| compound | space group | method | result |
|---|---|---|---|
| monoclinic Ag2AuFrS2 | C2/m | r2SCAN+rVV10 | mean Bader charge (Fr) 0.83 e; mean Bader charge (Ag) 0.27 e; mean Bader charge (Au) -0.05 e; mean Bader charge (S) -0.66 e |
| orthorhombic P4Sc3Y | Cmmm | r2SCAN | volume 19.9 Å³ per atom |
| tetragonal Al4Au3La2Ru | P-4m2 | r2SCAN | interband ε2 (3 eV) 8.7; interband ε2 (5 eV) 6.9 |
| CaBi2S4 | R-3m | r2SCAN+rVV10 | volume 25.4 Å³ per atom |
| trigonal AmO9Ra3Sc2 | P-3m1 | r2SCAN | field gradient Vzz (Sc) 0.85 ×10²¹ V/m²; field gradient's asymmetry (Sc) 0.32; quadrupole coupling size (Sc) 4.54 MHz; highest NQR line (Sc) 0.962 MHz |
| La2VPt3Ge4 | P-4m2 | r2SCAN | bulk modulus 127 GPa |
| orthorhombic AgBa2N | Cmcm | r2SCAN+rVV10 | reflectance (450 nm) 47 %; reflectance (550 nm) 47 %; reflectance (633 nm) 46 %; reflectance (650 nm) 46 % |
| hexagonal AlB8Nb2Ta | P6/mmm | r2SCAN | computed band gap 0.00 eV |